Formula & Space group & System & Theory & Remark & Result & lab value \\
\hline
thortveitite-type In2Ge2O7 & C2/m & Cr substituting for In, 1 in 6 & B3LYP & - & calculated widest gap near the Fermi level 3.431 eV; calculated gap between filled and empty levels 3.431 eV; net spin moment of the cell 3 μB; largest spin moment on one atom 2.613 μB & undoped In2Ge2O7 (C2/m): band gap = 4.43 eV \\
Ti2ZrBa3O9 & P-3m1, #164 & - & DSH & - & calculated widest gap near the Fermi level 4.504 eV; calculated gap between filled and empty levels 4.504 eV & - \\
MgBaSiS4 & P21/m, #11 & antimony dopant on a magnesium site, sublattice concentration 1/4 & GGA-PBEsol & - & calculated widest gap near the Fermi level 1.742 eV; calculated gap between filled and empty levels 0.269 eV & - \\
Al2Ga5InN8 & P-4m2, #115 & silicon dopant on a nitrogen site (next to 1 Al and 3 Ga), sublattice concentration 1/16 & r2SCAN+rVV10 & doubtful & calculated widest gap near the Fermi level 0.548 eV & - \\